GGA-PBEsol gives interstitial gold diffusion in elemental silicon-I (path: the lowest for long-range travel, charge +1) (remark: the same calculation in r2SCAN missed its lab check) a lowest principal component of the activation elastic dipole tensor, transition state minus the orientation average of the ground state (positive if the crystal expands) of -3.0 eV, a ΔP2 (ΔP1 ≤ ΔP2 ≤ ΔP3), principal values of the saddle-point elastic dipole minus the orientation-averaged ground-state dipole, positive = expansive of -1.5 eV and a highest principal value of the activation elastic dipole tensor (saddle point minus orientation-averaged ground state, positive for expansion) of -1.5 eV. ωB97M-V//ωB97X-D3(BJ) gives the gas-phase ion-pair formation e⁻ + LaMe → La⁺ + CH3⁻ + e⁻ (remark: not checked against measurements; an atom's spin-orbit lowering may be too small) a thermodynamic energy threshold E_thr at 0 K of 8.11 eV. r²SCAN+rVV10 predicts that the band of the C-H stretch of CH3 bonded to Ru and Si (the highest in wavenumber of 3 such; 2 modes per cell) at the reacting site before the step Cl* + SiMe3* → SiMe3Cl (earlier: SiMe3Cl dissociates at its bond to Cl) on bare Ru(0001) (1.0 nm² cell) has a mean length of the bonds involved in the stretch of 1.094 Å and a longitudinal Cartesian force constant between the bonded atoms of 30.2 eV/Å². r²SCAN gives nitrogen substituting for oxygen in C-type yttrium sesquioxide (lowest formation energy configuration for each q) (remark: not checked against measurements) a (-/0) level relative to the valence band maximum of 1.71 eV, a shift per unit pressure of the (0/-1) defect level measured from the valence band edge, ET − EV of 7 meV/GPa and a pressure coefficient of the energy separation from the (0/-1) level up to the CBM of 20 meV/GPa.